Calculated properties

MgPtPd2 [P4/mmm], -2% biaxial strain in the (001) plane / DFT-HSE06 (remark: without LO-TO splitting) / highest Γ-point phonon frequency: 264 1/cm